| Crystal | Space group | Case | Functional | Remark | Result |
|---|---|---|---|---|---|
| monoclinic RbLiZnO2 | C2/m | - | r2SCAN meta-GGA | - | electron band mass 0.36 mₑ |
| tetragonal lithium aluminum selenide | P-4m2 | - | r2SCAN+rVV10 | - | V/N 22.4 Å³/atom |
| Zr3TiV2C6 | P3m1 | - | r2SCAN meta-GGA | - | crystallographic density Dx 6.140 g/cc; mean nearest-neighbour (NN) spacing 2.222 Å; lattice constant a 3.174 Å; c-axis length 15.36 Å; Zr-site bond length averaged over the 6 nearest neighbours 2.303 Å |
| tetragonal barium metatantalate | P4/mmm | - | SOGGA | - | ΔEf -3.01 eV/atom |
| tetragonal Cs2RbTlCl4 | I4/mmm | +2% uniaxial deformation along [001], cell otherwise fixed | r2SCAN meta-GGA | - | strain-induced change in total energy 1.656 meV atom⁻¹; stress along the uniaxial loading direction (positive for tension) 0.646 GPa |
| orthorhombic ordered Sn0.5Ge2.5Pb | Cmm2 | - | HSE03 | - | N(E) within ~0.2 eV of EF 0.084 states/eV per atom |
| hexagonal TiPdSi | P-62m | - | r2SCAN+rVV10 | - | ΔEf -0.85 eV/atom |
| rhombohedral Ba3Mg3Sb2AsH3 | R3 | - | LAK | - | harmonic mean of the directional hole effective masses 0.784 mₑ |
| cubic RuNi7 | Fm-3m | - | SevenNet-0 (machine-learned potential) | - | bulk elastic modulus 247 GPa |
| trigonal Pt2AgB | P-3m1 | - | HSE06 hybrid DFT | - | ΔEf -0.20 eV/atom |
| ScZr3Ga2 | P-4m2 | - | r2SCAN meta-GGA | - | V/N 20.6 Å³/atom |
| monoclinic Pb5SnTe6 | C2/m | - | SCAN+rVV10 | - | V/N 33.5 Å³/atom |
| tetragonal Hf2Ir2BiSb | P-4m2 | - | B3PW91 | - | V/N 21.3 Å³/atom |
| tetragonal MnCuZn6 | P4/mmm | - | HSE06 hybrid DFT | - | minimum optical phonon frequency ω_min at the Γ point (imaginary modes negative) 72.46 1/cm |
| rhombohedral CsLaSSe | R3m | - | r2SCAN meta-GGA | - | V/N 34.6 Å³/atom |
| monoclinic Be2HgZnTe4 | Cm | - | DFT (PBEsol) | - | minimum optical phonon frequency ω_min at the Γ point (imaginary modes negative) 25.81 1/cm |
| TaZr2TiN4 | Pmm2 | - | DFT (PBEsol) | - | V/N 10.8 Å³/atom |
| Bi4S4I3Cl | P3m1 | - | PET-OMat-S+D3(BJ) (machine-learned potential) | - | polycrystalline shear modulus in the Voigt-Reuss-Hill approximation 11.97 GPa; Young's modulus (Voigt–Reuss–Hill average) 30.46 GPa; second-order elastic constant C11 57.64 GPa; second-order elastic constant C12 19.48 GPa; second-order elastic constant C13 10.03 GPa; second-order elastic constant C33 25.53 GPa |
| Ti2TaC2 | C2/c | - | MACE-MPA-0 (machine-learned potential) | - | minimum optical phonon frequency ω_min at the Γ point (imaginary modes negative) 119.8 1/cm |
| trigonal CsRbTeF6 | P3 | +1% biaxial strain parallel to (0001) | DFT-LDA | - | V/N 17.5 Å³/atom |
| orthorhombic ZnGaAsO | Pca2_1 | - | BLYP | doubtful: it includes the strain energy of another functional's geometry | ΔEf -0.88 eV/atom |
| orthorhombic ordered PbSe1.5S0.5 | Fmm2 | - | BEEF-vdW | without LO-TO splitting | highest-frequency Γ mode without LO–TO splitting 348 1/cm |
| RbAg2YCl6 | R-3 | - | r2SCANh+SOC | - | calculated band-gap energy 4.56 eV |
| Ti2Ni | I4/mmm | on the lattice of Ti2Pd | MS2 | - | N(E) within ~0.2 eV of EF 0.812 states/eV per atom; average Fermi velocity 3.425 10⁵ m/s |